Simulation summary

We ran optB88-vdW//rev-vdW-DF2 on BH₃(ads) → BH₂(ads) + H(ads) on Mo(110) at a (CH₃)₃CN precoverage of 1.7 nm⁻² (A = 1.75 nm²) (remark: the same calculation in rev-vdW-DF2 missed its lab check on clean surfaces' barriers; the clean surface's cell may differ in width) and found that its energy of the transition state less that on the clean surface, both relative to the gas is -0.12 eV.
When the reaction Cu(dmap)2* → Cu(CH3N(CH3)CH2C(CH3)O)(dmap)* + H* on Al-terminated θ-CuAl2(001) precovered with 3.8 CH3 per nm² (1.83 nm² cell, dmap: 1-dimethylamino-2-propoxide) is calculated with RPBE//rev-vdW-DF2 (remark: the barrier may be too high, as the path starts above the reactants' lowest state; the surface itself rearranges; the layer rearranges into a higher form than its reference, and a lower one may exist; the search may have missed a lower arrangement of the layer; it binds differently on the clean surface), the energy of the transition state less that on the clean surface, both relative to the gas is 1.43 eV.
We ran r2SCAN+rVV10//rev-vdW-DF2 on the reaction Ru(C6H6)(chd)* + O* → Ru(cyclo[CH2CHCHCHCHCH])(C6H6)* + OH* on Ru(0001) precovered with 7.5 O per nm² (1.59 nm² cell, chd: 1,3-cyclohexadiene) (remark: the same calculation in rev-vdW-DF2 missed its lab check on clean surfaces' barriers; the clean surface's cell may differ in width) and found that its energy of the transition state less that on the clean surface, both relative to the gas is 0.52 eV.
When the reaction Rh(acac)(cod)* → Rh(cod)* + acac* on Rh(111) precovered with 3.8 NH per nm² (1.57 nm² cell, acac: acetylacetonate, cod: 1,5-cyclooctadiene) is calculated with r2SCAN+rVV10//rev-vdW-DF2 (remark: the same calculation in rev-vdW-DF2 missed its lab check on clean surfaces' barriers; DFT didn't follow the whole path; the slab's lower magnetic state isn't used; the clean surface's value is doubtful), the energy of the transition state less that on the clean surface, both relative to the gas is 0.72 eV.